Calculated properties

formula  space group  case  functional  remark  result
H<sub>2</sub>O* dissociation to OH* and H* on the Al/Ni-terminated NiAl(110) surface at a preadsorbed O coverage of 10.7 nm⁻²  -  surface cell area 0.94 nm²  rev-vdW-DF2  not checked against measurements; the surface itself rearranges; an adsorbed state may be short-lived  Δ<sub>r</sub>E for separately adsorbed species -0.32 eV
dissociation of adsorbed AlHI<sub>2</sub> into adsorbed AlHI and I on the Al/Sc-terminated Al<sub>3</sub>Sc(111) surface  -  -  rev-vdW-DF2  this method puts whole depositions too far uphill  Δ<sub>r</sub>E for separately adsorbed species -0.20 eV
the reaction CH3OH* + O* → CH3O* + OH* on Mo(111)  -  -  harmonic transition-state theory on RPBE//rev-vdW-DF2  -  300 °C reverse rate constant per site at unit coverages, log10(k/s⁻¹) 8.4
Al2Ti  Cmmm  Ti on Al's site, the 2b Al site, with the a axis shorter than b  r2SCAN + dilute-defect thermodynamics  not checked against measurements; it's magnetic in only some functionals  low-T effective defect formation energy, E<sub>f</sub>^eff, for the on-stoichiometry crystal 1.15 eV
reduced-density amorphous InGaZnO<sub>4</sub> (ρ = 5.53 g cm⁻³)  -  Zn atom (bonded to 4 O; 3.34 Å from the defect) at an O vacancy holding one H (charge +1; as H on metal; the missing O was bonded to 1 Ga and 2 Zn; nearest metals Ga at 1.7 Å, Zn at 1.8 Å, Zn at 2.4 Å, Zn at 3.3 Å and Zn at 3.4 Å)  HSE06 on r2SCAN geometries  such values missed their lab check; a learned potential made the glass  ⁶⁷Zn NMR quadrupolar coupling parameter C_Q -30.2 MHz
amorphous In-Ga-Zn oxide (In:Ga:Zn = 2:1:1)  -  O atom (bonded to 2 In, 1 Ga and 1 Zn; 2.97 Å from the defect) at an O vacancy holding two H (charge +2; as one H on metal and a hydroxyl; the missing O was bonded to 3 In and 1 Zn; nearest metals Zn at 1.8 Å, In at 2.1 Å, In at 2.4 Å, In at 2.4 Å and Ga at 3.8 Å)  r2SCAN  such values missed their lab check; a learned potential made the glass  C_Q (e²qQ/h) of ¹⁷O -2.03 MHz; EFG tensor asymmetry 0.64
tantalum metal  Im-3m  under uniaxial tension along [210], all other stress components relaxed  r2SCAN  -  Cauchy stress at 15% tensile strain 16.3 GPa; Cauchy stress at 17.5% tensile strain 17.4 GPa; Cauchy stress at 18.8% tensile strain 17.1 GPa; Cauchy stress at 20% tensile strain 15.3 GPa
WNiP  P-62m  DFT-r2SCAN optimised crystal structure  r2SCAN + SOC  -  ρλ along the a axis at constant λ 16.7 ×10⁻¹⁶ Ω m²; ρ₀λ product along c (constant mean free path approximation) 19.8 ×10⁻¹⁶ Ω m²; resistivity times electron mean free path (same λ for all states, from the directional mean of the conductivity) 17.6 ×10⁻¹⁶ Ω m²